Simulation summary

SiO₂/Si₀.₇₅Ge₀.₂₅(110) system with the in-plane lattice parameter fixed to that of Si, O atom (bonded to 2 Si at 1.61 to 1.62 Å with an angle of 131°; 2.6 Å from the defect's centre; 5.3 Å into the amorphous SiO2 from the interface) at an O dangling bond (backed by one Si) with F in place of the O (charge 0; 5.8 Å into the amorphous SiO2 from the interface) in a stack | r2SCAN ΔSCF on HSE06 geometries (remark: atoms' shifts narrowly missed their lab check; one small model of the interface) | ΔEB(O 1s) referenced to the average line position inside the a-SiO₂ layer without the defect 0.10 eV
bilayer of a-Al₂O₃ on top of a-InGaZn₄O₇, O atom (bonded to 2 Al at 1.77 to 1.79 Å and 1 In at 2.09 Å; bonded to the added In; 0.1 Å into the amorphous Al2O3 from the interface) at In on Al's site (charge 0; 0.9 Å into the amorphous Al2O3 from the interface) in a stack | HSE06 ΔSCF (remark: atoms' shifts narrowly missed their lab check; one small model of the interface) | ΔEB(O 1s) referenced to the average line position inside the a-Al₂O₃ layer without the defect 0.66 eV
hydroxylated MgO(111) surface with 13.1 bridging OH groups per nm², O atom (in C5H5MgO3; bonded to C and O; one of 2 alike) of the adsorbed product of the step O-Mg(C5H5)* + O3 → O-Mg(C5H5O3)* (earlier: MgCp2 binds at O-H and loses Cp as CpH), coverage 1.09 per nm² | PBEsol ΔSCF on r2SCAN+rVV10 geometries (remark: not checked against measurements; the product may have lower forms; less sure, as electrons probably drifted into a level that the hole pulls down) | O 1s core-level shift with respect to O bound to another O in gaseous O₃ -5.55 eV
amorphous HfO2 on amorphous InGaZnO4, O atom (bonded to 1 H at 0.98 Å and 2 Hf at 2.09 to 2.31 Å; bonded to the added H; 4.1 Å into the amorphous HfO2 from the interface) at an O vacancy with added 2 H (charge +4; 5.3 Å into the amorphous HfO2 from the interface) in a stack | PBEsol ΔSCF on HSE06 geometries (remark: atoms' shifts narrowly missed their lab check; one small model of the interface; includes a wider rearrangement of the stack; the passivant doesn't stay bonded at the defect) | O 1s chemical shift relative to the same atom in the absence of the defect 2.05 eV | O 1s ΔBE, initial-state part (with defect minus without, same atom) 1.38 eV | final-state contribution to the O 1s core-level shift relative to the same atom without the defect 0.67 eV
monoclinic hafnium oxide, La–Cu defect pair (La_{Hf}–Cuᵢ), charge -2, atom: O with 1 Cu at 2.00 Å, 2 Hf at 2.07 to 2.13 Å, 1 La at 2.43 Å and 1 O at 2.59 Å, 2.0 Å from the defect | PBEsol ΔSCF on r2SCAN geometries (remark: such values missed their lab check) | O 1s core-level shift relative to the same site in the perfect crystal -0.85 eV | O 1s BE shift referenced to the mean over O sites in the pristine host -1.09 eV
amorphous In-Ga-Zn oxide (In:Ga:Zn = 1:3:6), O atom (neighbours Ga at 1.83 Å (which has 4 O), Ga at 1.89 Å (4 O), In at 2.25 Å (6 O)), defect-free, quenched sample 5 | HSE06 ΔSCF on r2SCAN geometries (remark: not checked against measurements; a learned potential made the glass) | O 1s core-level binding energy shift relative to the O average in the defect-free film 0.38 eV
amorphous InGaO_x (In/Ga = 2/1), O atom (neighbours Ga at 1.95 Å (which has 5 O), In at 2.11 Å (5 O), Ga at 2.17 Å (4 O), In at 2.26 Å (6 O); 2.43 Å from the defect) at an O vacancy with one H 2.8 Å away (charge -1; as H on metal; the missing O was bonded to 2 In and 2 Ga; the metals nearest to the vacant site are In at 1.8 Å, Ga at 1.9 Å, In at 2.2 Å, Ga at 2.5 Å and Ga at 3.6 Å) | LAK ΔSCF on r2SCAN geometries (remark: not checked against measurements; a learned potential made the glass; metals trap two of the electrons, and in HSE06 such forms are almost never as stable as charge +1; includes a lasting rearrangement of the glass; without the cell's charged background, about 0.2 eV higher per unit of positive charge) | O 1s core-level binding energy shift relative to the O average in the defect-free film -0.23 eV
HfO2/SiO2 on Si(110), O atom (bonded to 2 Si at 1.63 to 1.64 Å with an angle of 136°; 5.8 Å from the defect's centre; 1.5 Å into the amorphous SiO2 from the SiO2/HfO2 interface nearest the channel's lower face) at interstitial H (charge +1; 0.2 Å into the amorphous SiO2 from the SiO2/HfO2 interface nearest the channel's lower face) in a stack | r2SCAN ΔSCF on HSE06 geometries (remark: atoms' shifts narrowly missed their lab check; one small model of the interface) | ΔBE of O 1s (reference: mean line inside the a-SiO₂ on top of the channel, defect absent) 0.26 eV